DFT results

the reaction CH3NH* → CH3* + NH* on Rh(111) by rev-vdW-DF2 (remark: this method missed its lab check) -> activation barrier from the adsorbed reactant 1.44 eV
O-transfer step from adsorbed HCOOH to the Ir(111) surface, HCOOH* → CHOH* + O* by RPBE//rev-vdW-DF2 -> activation barrier from the adsorbed reactant 1.16 eV, energy of the transition state relative to the gas-phase reactant 1.10 eV
reaction Mo(Cp)* → Mo* + (Cp)* on Mo(321) by optB88-vdW//rev-vdW-DF2 (remark: the same calculation in rev-vdW-DF2 missed its lab check) -> activation barrier from the adsorbed reactant 0.25 eV
the reaction RuCl2(CO)* → RuCl2* + CO* on Ru(0001) by RPBE//rev-vdW-DF2 -> activation barrier from the adsorbed reactant 0.00 eV
reaction chain-C6* → CCCCC* + C* on Ni/Si-terminated NiSi(111), chain-C6: a chain of bare carbon atoms by RPBE//rev-vdW-DF2 (remark: the surface itself rearranges) -> activation barrier from the adsorbed reactant 1.48 eV
reaction Ti(CH3)(Cp)* → Ti(CH3)* + (Cp)* on Si-terminated C49-TiSi2(021) (axes a < c < b) by RPBE//rev-vdW-DF2 (remark: a much lower path may exist; DFT didn't follow the whole path) -> activation barrier from the adsorbed reactant 1.54 eV
CHCH(O)CHCHC* dissociation into CCHCHCHO* and CH* on W(110) by RPBE//rev-vdW-DF2 -> activation barrier from the adsorbed reactant 0.34 eV
bond scission in SiClN(CH3)2* yielding SiN(CH3)2* + Cl* on Si-terminated TiSi(210) (axes chosen so that b < c < a) by optB88-vdW//rev-vdW-DF2 (remark: the same calculation in rev-vdW-DF2 missed its lab check) -> activation barrier from the adsorbed reactant 0.08 eV
elementary reaction *Al(acac)Cl2 → *Al(acac)Cl + *Cl over Al/Sc-terminated Al3Sc(111), acac: acetylacetonate by RPBE//rev-vdW-DF2 -> activation barrier from the adsorbed reactant 0.37 eV, energy of the transition state relative to the gas-phase reactant 0.47 eV
reaction Cu(P(CH3)3)(acac)* → Cu(P(CH3)3)* + acac* on Cu(111), acac: acetylacetonate by optB88-vdW//rev-vdW-DF2 (remark: the same calculation in rev-vdW-DF2 missed its lab check) -> activation barrier from the adsorbed reactant 0.37 eV, energy of the transition state relative to the gas-phase reactant -1.64 eV
formation of Mo(CO)* and NH3* from Mo(NH3)(CO)* on the Mo/N-terminated (001) facet of β-phase Mo2N by r2SCAN+rVV10//rev-vdW-DF2 (remark: the same calculation in rev-vdW-DF2 missed its lab check) -> activation barrier from the adsorbed reactant 1.17 eV
reaction TaNBr* → TaN* + Br* on N-terminated ε-TaN(10-11) by optB88-vdW//rev-vdW-DF2 (remark: the same calculation in rev-vdW-DF2 missed its lab check) -> activation barrier from the adsorbed reactant 0.30 eV